InGaZnO4 (amorphous, low density, 5.24 g/cm³), O atom (neighbours Ga at 1.84 Å (which has 4 O), Zn at 1.85 Å (3 O), Zn at 1.90 Å (3 O); 2.82 Å from the defect) at an O vacancy (charge 0; the missing O was bonded to 1 In and 3 Zn; nearest metals Zn at 1.8 Å, In at 1.9 Å, Zn at 2.3 Å and Zn at 2.7 Å); HSE06 on r2SCAN geometries (remark: such values missed their lab check; a learned potential made the glass); NQCC C_Q for ¹⁷O 5.64 MHz; ηQ 0.27